Simulation summary

PBE+U run on (010) TiGeO4 surface (Cmmm, #65), d_slab = 6.4 Å finished: IP = 7.72 eV